Formula; Space group; Case; Functional; Conduction band minimum below the vacuum level [eV]
SnGeO4 (001) surface; C2/m, No. 12; 22.3-Å-thick slab; DFT (LDA); 6.1